Simulation summary

Within rVV10+SOC, manganese ditelluride (MnTe2) (No. 164) is found to have a theoretical electronic band gap of 0.00 eV.
Within r2SCAN, the (001) surface plane of CaMgS2 (No. 63) (slab thickness = 8.2 Å) is found to have a theoretical electronic band gap of 3.73 eV.
Within HSE06, MnCu3N (Pm-3m) is found to have a theoretical electronic band gap of 0.00 eV.
The (110) surface plane of Pt5Ag (No. 123) (slab thickness = 3.9 Å) was studied in HSE06, where its theoretical electronic band gap equals 0.00 eV.
Within r2SCAN, ScTaN2 (No. 194) is found to have a theoretical electronic band gap of 0.00 eV.
The (010) surface plane of Ta5Mo (No. 65) (slab thickness = 13.8 Å) was studied in HSE06, where its theoretical electronic band gap equals 0.00 eV.
Within HSEsol, cadmium bromide (CdBr2) (No. 12) is found to have a theoretical electronic band gap of 3.93 eV. Experimentally, CdBr2 (R-3m) has a band gap of 4.5 eV.
CoPtNi2Si2 (No. 99) was studied in HSE06, where its theoretical electronic band gap equals 0.00 eV.
Within HSE06+D3(BJ), a two-dimensional structure of HfPtS4 (No. 12) (1 ML) is found to have a theoretical electronic band gap of 2.19 eV.
Within HSE06, InSn2Se4 (I-42d) is found to have a theoretical electronic band gap of 0.00 eV.
Within PBEsol+D3(BJ), CeTeCl (P4/nmm) is found to have a theoretical electronic band gap of 0.00 eV.
Within PBEsol, the (101) surface plane of Sc5AuCu4 (No. 123) (slab thickness = 12.7 Å) is found to have a theoretical electronic band gap of 0.00 eV.
Within HSE06, Cs2AgAs (No. 63) is found to have a theoretical electronic band gap of 1.68 eV.
A (100) film of Ba2Cu2O3 (about 13 Å thick (on the ordered crystal's own axes)) was studied in SG4, where its theoretical electronic band gap equals 1.71 eV.
The (001) surface of Ca2AgN (Cmcm) (14.6 Å film) was studied in PBEsol, where its theoretical electronic band gap equals 0.00 eV.
The (110) surface plane of Y8Al (No. 139) (slab thickness = 14.8 Å) was studied in r2SCAN, where its theoretical electronic band gap equals 0.00 eV.